formula; symmetry; theory; result
lithium manganese phosphate; Cc, #9; r2SCAN+U; "modulus of rigidity 23 GPa; modulus of elasticity 62 GPa"
Al2GeTe; I-42d, #122; a learned potential, quasi-harmonic to first order, on a structure that the potential relaxed and DFT didn't; MLIP-predicted c-axis CTE at 300 K 4.4 ppm/°C
Mn2YGeC(110) surface; Cmcm, #63; DFT-r2SCAN; vacuum work function 3.15 eV
SnTi3C; Cmcm, #63; DFT-r2SCAN; cell volume per atom 15.4 Å³ per atom